In$_{2}$Ga$_{2}$S$_{5}$Se (100) surface (space group C2), 18.6 Å slab; PBEsol (remark: doubtful: two programs disagree under PBEsol); surface energy per unit area 0.24 J/m^2
CoFe (110) surface (space group Pm$\bar{3}$m), 5.9 Å slab; MEAM (force field); surface energy per unit area 2.49 J/m^2
SrPb$_{2}$Te$_{3}$ (11$\bar{2}$0) surface (space group P$\bar{3}$m1), 11.5 Å slab; LAK (remark: doubtful: it includes the strain energy of another functional's geometry); surface energy per unit area 0.44 J/m^2
Zr3Ir (space group I-42m), (101) surface, 12.5 Å film; HISS (remark: doubtful: it includes the strain energy of another functional's geometry); surface energy per unit area 1.93 J/m^2
Zn$_{2}$TaN$_{3}$ (100) surface (space group Cmc2$_{1}$), 9.7 Å slab; HSE06; surface energy per unit area 0.99 J/m^2
L10 AuCu (space group P4/mmm), (101) surface, 15.5 Å film; SevenNet-0 (machine-learned potential); surface energy per unit area 0.90 J/m^2
MgZn$_{4}$Se$_{4}$Te (010) surface (space group Imm2), 6.1 Å slab; PBEsol; surface energy per unit area 0.43 J/m^2
LiPoO2Br (space group P21/m), (010) surface, 8.2 Å film; HSE06; surface energy per unit area 0.33 J/m^2
MgLu$_{2}$TiO$_{6}$ (010) surface (space group P2$_{1}$/c), 8.3 Å slab; HSE06; surface energy per unit area 1.38 J/m^2
SnS$_{2}$ (110) surface (space group I$\bar{4}$2d), 10.1 Å slab; PBEsol; surface energy per unit area 0.59 J/m^2
Ti$_{5}$Ru$_{4}$Zn (110) surface (space group P4/mmm), 8.6 Å slab; r2SCAN; surface energy per unit area 2.54 J/m^2
VCr$_{2}$ (001) surface (space group I4/mmm), 17.2 Å slab; r2SCAN (remark: doubtful); surface energy per unit area 2.45 J/m^2
Rh$_{5}$In$_{6}$ (001) surface (space group Immm), 13.6 Å slab; r2SCAN; surface energy per unit area 1.12 J/m^2
MgNi$_{4}$Ga$_{3}$ (10$\bar{1}$0) surface (space group R$\bar{3}$m), 3.6 Å slab; r2SCAN; surface energy per unit area 1.62 J/m^2
ScCoNiGe$_{2}$ (100) surface (space group I$\bar{4}$m2), 5.7 Å slab; HSE06 (remark: doubtful: it includes the strain energy of another functional's geometry); surface energy per unit area 1.95 J/m^2
Ge$_{3}$SeTe$_{2}$ (11$\bar{2}$0) surface (space group P3m1), 10.2 Å slab; PBEsol; surface energy per unit area 0.41 J/m^2
MgYPd (10$\bar{1}$0) surface (space group P$\bar{6}$2m), 6.4 Å slab; PBEsol; surface energy per unit area 1.27 J/m^2
Zr$_{2}$GaC (11$\bar{2}$0) surface (space group R3m), 8.2 Å slab; HSE06 (remark: doubtful: it includes the strain energy of another functional's geometry); surface energy per unit area 2.05 J/m^2
Sc3SeS2 (space group Immm), (001) surface, 22.2 Å film; MS-B86bl (remark: doubtful: it includes the strain energy of another functional's geometry); surface energy per unit area 1.09 J/m^2
In$_{5}$As$_{2}$Sb$_{3}$ (11$\bar{2}$0) surface (space group R$\bar{3}$m), 8.2 Å slab; PBEsol; surface energy per unit area 0.48 J/m^2
CsI2Br (space group Pnma), (001) surface, 14.5 Å film; HSEsol (remark: doubtful: it includes the strain energy of another functional's geometry); surface energy per unit area 0.09 J/m^2
YAuSi (11$\bar{2}$0) surface (space group P6$_{3}$mc), 6.4 Å slab; r2SCAN; surface energy per unit area 1.54 J/m^2
TmSeO$_{3}$Cl (010) surface (space group Pnma), 10.3 Å slab; PET-OMat-S (machine-learned potential); surface energy per unit area 0.38 J/m^2
Mo$_{4}$AlS$_{8}$ (001) surface (space group I$\bar{4}$m2), 14.5 Å slab; LDA (remark: doubtful: it includes the strain energy of another functional's geometry); surface energy per unit area 0.69 J/m^2